crystal; method; remark; result
a-Te₅₆Ge₃₃In₁₁; r²SCAN with HSE06's shift; "a learned potential made the glass; this method failed a lab check: Tauc gap, between like materials"; theoretical Tauc optical gap 0.456 eV
a-Al₂O₃-SiO₂-La₂O₃-BaO (molar ratio 44.6:32.3:9.2:13.8); r²SCAN+U with HSE06's shift; a learned potential made the glass; "theoretical Tauc optical gap 6.024 eV; optical constant n at 633 nm 1.691"
amorphous La₂O₃-doped Al₂O₃ (10 mol% La₂O₃); r²SCAN+U with HSE06's shift; a learned potential made the glass; "theoretical Tauc optical gap 5.943 eV; optical constant n at 633 nm 1.728"
a-Al₀.₇₅La₀.₂₅O₁.₂₇N₀.₁₆; r²SCAN+U with HSE06's shift; a learned potential made the glass; "theoretical Tauc optical gap 4.954 eV; optical constant n at 633 nm 1.846"
a-Te₇₈As₂₂; r²SCAN with HSE06's shift; -; "theoretical Tauc optical gap 0.741 eV; optical constant n at 1550 nm 4.238"
amorphous Ga9Se81Te10; r²SCAN with HSE06's shift; -; "theoretical Tauc optical gap 1.204 eV; optical constant n at 1550 nm 2.860"
a-Te₄₃Sb₃₉As₁₈; r²SCAN with HSE06's shift; "a learned potential made the glass; this method failed a lab check: Tauc gap, between like materials"; theoretical Tauc optical gap 0.677 eV
a-Sb₅₅Se₁₉Te₁₇As₉; r²SCAN with HSE06's shift; "a learned potential made the glass; this method failed a lab check: Tauc gap, between like materials"; theoretical Tauc optical gap 0.485 eV